HSE06 run on Ca2Pd2Ga (No. 15), (0 1 0)-oriented surface, film thickness 8.5 Å finished: electronic DOS in a window of about ±0.2 eV centered on the Fermi energy = 0.398 states/eV per atom